* 4H-SiC, titanium interstitial defect (Ti(i)): DD-RSH-CAM PL FWHM (300 K, hole capture, initial charge +1) 0.42 eV
* Ba5Si2N6 (space group P212121), N vacancy, site 4a at 0.16 0.74 0.71: r2SCAN with HSE06 band edges (remark: further charges may be stable) PL band width W(300 K) for electron capture by the +2 state 0.48 eV
* β-CuSCN (space group No. 186), silicon incorporated on the nitrogen sublattice (Si(N)): r2SCAN with HSE06 band edges PL band width W(300 K) for electron capture by the 0 state 0.42 eV
* Sr3(BO3)P (space group P63/mmc), B vacancy: r2SCAN with HSE06 band edges (remark: further charges may be stable) PL FWHM (300 K, hole capture, initial charge -3) 0.49 eV
* AlN, platinum incorporated on the aluminum sublattice (Pt(Al)): r2SCAN with HSE06 band edges PL FWHM (300 K, hole capture, initial charge -1) 0.53 eV
* Ba2MgBi2 (space group No. 36), bismuth-site vacancy (V(Bi)), site 4a at 0 0.44 0.79: r2SCAN+rVV10 with HSE06 band edges PL band width W(300 K) for electron capture by the +2 state 0.24 eV
* BaY2Si2O7F2 (space group No. 2), fluorine-site vacancy (V(F)), site 2i at 0.35 0.48 0.07: r2SCAN with HSE06 band edges (remark: further charges may be stable) PL FWHM (300 K, hole capture, initial charge 0) 0.77 eV
* 2H-WS2, fluorine incorporated on the sulfur sublattice (F(S)): r2SCAN+rVV10 with HSE06 band edges PL band width W(300 K) for electron capture by the +1 state 0.35 eV
* hexagonal BN, boron-site vacancy (V(B)): HSE PL band width W(300 K) for electron capture by the 0 state 0.55 eV
* CaGa2Se4 (space group No. 97), gallium interstitial (Ga(i)): r2SCAN+rVV10 with HSE06 band edges PL band width W(300 K) for electron capture by the +2 state 0.40 eV
* perovskite YScO3, magnesium incorporated on the yttrium sublattice (Mg(Y)): r2SCAN with HSE06 band edges PL band width W(300 K) for electron capture by the 0 state 0.75 eV
* Li3TlTiS4 (space group No. 215), sulfur-site vacancy (V(S)): r2SCAN+rVV10 with HSE06 band edges (remark: further charges may be stable) PL FWHM (300 K, hole capture, initial charge 0) 0.35 eV
* ordered In0.5Al0.5As (space group No. 160), indium-site vacancy (V(In)): r2SCAN+rVV10 with HSE06 band edges (remark: further charges may be stable) PL FWHM (300 K, hole capture, initial charge 0) 0.27 eV
* Mg2NbN3 (space group No. 15), vanadium incorporated on the magnesium sublattice: r2SCAN with HSE06 band edges (remark: further charges may be stable) PL FWHM (300 K, hole capture, initial charge +1) 0.48 eV
* GaAl2N3 (space group Cm), C on N's site, site 2a at 0.85 0 0.82: r2SCAN with HSE06 band edges PL band width W(300 K) for electron capture by the 0 state 0.52 eV
* Rb2Na3ReO6 (space group C2/m), Mg on Na's site, site 4h at 0 0.17 0.5: r2SCAN with HSE06 band edges (remark: further charges may be stable) PL FWHM (300 K, hole capture, initial charge 0) 0.62 eV